First-principles data

Compound & Space group & System & Functional & Result & experiment \\
\hline
BaRe$_4$O$_{12}$ & Im$\bar{3}$m & - & r²SCAN & bulk modulus 247 GPa & - \\
LaPd$_6$Si$_3$ & Cmcm & - & r²SCAN & magnetic moment 0.00 μB per atom & - \\
CaAs$_2$O$_6$ & P$\bar{3}$1m & - & r²SCAN+rVV10 & density 4.64 g/cm³; energy above competing phases -84 meV/atom; cohesive energy 4.83 eV/atom & - \\
Bi6Po2Te4Se3 & C2/m & - & r²SCAN+D4 & density 7.95 g/cm³; energy above competing phases -2 meV/atom & - \\
Zn$_4$BeO$_5$ & P2$_1$ & - & r²SCAN & formation energy -1.88 eV per atom & - \\
alpha-quartz SiO$_2$ & - & - & an optimally tuned hybrid & calculated band gap 10.19 eV & band gap = 9.0 eV (quartz, approximate) \\
Zr12Co4C11N & Pmmm & - & GGA-PBEsol & shear modulus 137 GPa; Young's modulus 340 GPa & - \\
Fe14CoGe & Cmmm & (010) surface & r²SCAN & surface energy 2.41 J/m² & - \\
B$_6$Sb & R$\bar{3}$m & - & HSE06 & calculated least direct gap 3.21 eV & - \\
YMnNi2Ge2 & P-3m1 & - & r²SCAN & shear modulus 65 GPa; Young's modulus 166 GPa & - \\
AgCuF$_3$ & P$\bar{1}$ & - & r²SCAN+U & calculated least direct gap 2.11 eV & - \\
MgNiFeSnSe$_4$ & P6$_3$mc & - & HSE06+D3 & largest atomic moment 3.52 μB; magnetisation 0.15 T & - \\
hexagonal MnYb3AsF5 & P6_3mc & - & r²SCAN+U & largest atomic moment 3.91 μB; magnetisation 0.00 T; size of the spin polarisation at Fermi level 0.00 %; lead of parallel spins over the best other order -82.6 meV per magnetic atom & - \\
Cu5FeSc4Al2O13 & P-6m2 & - & r²SCAN+U & calculated least direct gap 1.12 eV & - \\
maricite-type AgMnVO$_4$ & - & - & r²SCAN+U & shear modulus 35 GPa; Young's modulus 95 GPa & - \\
La2MoO5 & Pnma & - & r²SCAN & calculated least direct gap 0.91 eV & - \\
V$_2$PdAu$_2$ & C2/m & spin polarization neglected & r²SCAN & formation energy -0.04 eV per atom & - \\
TiMn$_2$Rh & P4/nmm & - & r²SCAN & formation energy -0.37 eV per atom & - \\
FeCuAsI & P4/nmm & - & r²SCAN+rVV10 & magnetic moment 0.00 μB per atom & - \\
Y$_6$ZnGe$_2$S$_{14}$ & P3 & - & HSE06 & volume 21.0 Å³ per atom & - \\
Mn2Sn2O5 & P63/mmc & - & r²SCAN+U+rVV10 & formation energy -1.58 eV per atom & - \\
Mn$_2$Pd & Cmcm & - & r²SCAN+rVV10 & calculated band gap 0.00 eV & - \\
LiMn$_2$CuAs$_2$ & P$\bar{4}$m2 & - & r²SCAN & magnetic moment 0.00 μB per atom & - \\
MnFeF$_5$ & Pmma & - & r²SCAN+U & magnetic moment 0.00 μB per atom & - \\
Cu4Cd4MnFe3Sn4O20 & Pmm2 & - & r²SCAN+U & shear modulus 44 GPa; Young's modulus 120 GPa & - \\
Co$_2$Pd$_{14}$S$_7$ & P$\bar{4}$3m & (110)-oriented surface & r²SCAN & surface energy 1.17 J/m² & - \\
tetragonal spinel Cu$_2$GeO$_4$ & - & - & r²SCAN+U & density 5.88 g/cm³ & - \\
C$_{20}$H$_{18}$O$_2$N$_4$ & C2/m & - & G₀W₀@r²SCAN, before the exciton & calculated band gap by G0W0, before the exciton 2.40 eV & - \\
MgSiF$_6$ & R$\bar{3}$ & gap: HSE06, wavelength: 157, thickness: 500 & r²SCAN & calculated Kane energy of the transition across the least direct gap 0.00 eV & - \\
Ni2NbO5 & Cc & - & r²SCAN+U & magnetic moment 0.38 μB per atom & - \\
Co3Ni3C & P31m & - & GGA-PBEsol & largest atomic moment 1.18 μB; magnetisation 0.73 T; size of the spin polarisation at Fermi level 61 %; lead of parallel spins over the best other order 21 meV per magnetic atom & - \\
ZrC$_2$N$_4$ & Aea2 & - & r²SCAN+rVV10 & volume 9.4 Å³ per atom & - \\